We ran DFT (PBEsol) on BiCu3InNi3 (No. 6) (under biaxial strain of +1% in the (001) plane) and found that its longest distance from In to its first shell of neighbours is 2.854 Å and its strain normal to the (001) plane is -1.016 %.
We ran DFT-LDA on ordered In2S2.5Se0.5 (No. 5) (ε_[100] = +1%, uniaxial) and found that its longest distance from In to its first shell of neighbours is 2.734 Å and its mean transverse strain is -0.368 %.
When ordered InAs0.75Sb0.25 (No. 8) (ε_[100] = +0.8%, uniaxial) is calculated with DFT (PBEsol), the longest distance from In to its first shell of neighbours is 2.816 Å and the mean transverse strain is -0.197 %.
We ran r2SCAN meta-GGA on ordered InTe0.25Se0.5S0.25 (No. 42) (under biaxial strain of -1% in the (001) plane) and found that its longest distance from In to its first shell of neighbours is 3.557 Å and its strain normal to the (001) plane is 0.830 %.
We ran r2SCAN meta-GGA on ordered InGa0.5Al0.5O3 (No. 8) (under biaxial strain of +1% in the (001) plane) and found that its longest distance from In to its first shell of neighbours is 2.307 Å and its strain normal to the (001) plane is -0.854 %.
When AlAs3In2 (No. 6) (ε_[100] = +2.4%, uniaxial) is calculated with r2SCAN meta-GGA, the longest distance from In to its first shell of neighbours is 2.679 Å and the mean transverse strain is -0.610 %.
We ran DFT (PBEsol) on ordered In0.5Al1.5O3 (No. 8) (under biaxial strain of +0.8% in the (001) plane) and found that its longest distance from In to its first shell of neighbours is 2.066 Å and its strain normal to the (001) plane is -0.721 %.
When ordered In0.5Al0.5N (No. 8) (under biaxial strain of +2.4% in the (100) plane) is calculated with r2SCAN meta-GGA, the longest distance from In to its first shell of neighbours is 2.225 Å and the strain normal to the (100) plane is -1.649 %.